Calculated properties

Crystal & Case & Functional & Remark & Result \\
\hline
NH(CH3)2 adsorbed on clean W(110) & coverage 0.88 per nm², intact & vdW-DF2 & the same calculation in r2SCAN+rVV10 missed its lab check & adsorption energy, negative when adsorption is favourable -1.04 eV \\
gaseous NbBr4 & name: niobium tetrabromide & ωB97M-V//ωB97X-D3(BJ) & not checked against measurements; unsure, as CCSD(T) disagrees & vertical ionization energy 7.86 eV \\
AlEt3 adsorbed on amorphous Al2O3 with 7.2 F per nm² & coverage 0.90 per nm², intact & r2SCAN+rVV10 & partly dissociated, with a bond stretched by over 18%; one small patch, and a learned potential made the glass; the surface is metastable, as it has a lower form; a bond of the surface opens & energy cost of deforming the surface to its adsorbed geometry 1.90 eV; adsorbate contribution to the deformation energy 3.27 eV; E$_{int}$ between the deformed adsorbate and surface -6.84 eV; change in nonlocal dispersion energy on adsorption -0.38 eV \\
Mg + Ta system (two neutral atoms in free space) & lowest electronic state found, relative to the separate atoms & scalar-relativistic Hartree-Fock & not checked against measurements; lacks spin-orbit coupling, which matters here & interaction energy at a separation of 0.9 Å 165.2 eV; interaction energy at a separation of 1 Å 110.5 eV; interaction energy at a separation of 1.1 Å 73.63 eV; interaction energy at a separation of 1.2 Å 49.45 eV; interaction energy at a separation of 1.3 Å 33.74 eV; interaction energy at a separation of 1.4 Å 23.56 eV \\